{"formula": "splitting of the B–O bond of B(OH)2-OSi(OH)3 (a molecular model of borosilicate glass) on reaction with H3PO4 in water", "case": "3 further explicit waters, etchant at 1 mol/L, associative path", "xc": "PBE0-D3(BJ)/SMD//B3LYP-D4", "remark": "this method missed its lab check", "Gibbs free energy barrier at 25 °C (largest rise from the reactants or any preceding minimum) [kJ mol⁻¹]": 45.8, "lg(k/s⁻¹) per bond from Eyring theory at 25 °C and c(etchant) = 1 mol/L": 4.8}